1. P on Si's site with added H near the interface of HfO2 on Si(001), 0.4 Å into the Si from interface 1, the upper (001) face of Si against HfO2: r2SCAN (remark: one site in one model; this method missed its lab check) r(P-H) at charge 0 1.420 angstrom, harmonic P-H bond-stretching frequency, q = 0 2308 cm-1, anharmonically corrected P-H stretching frequency, q = 0 2200 cm-1, harmonic P–deuterium stretch wavenumber, q = 0 1658 cm-1, anharmonic stretch wavenumber of the P-D bond, charge 0 1603 cm-1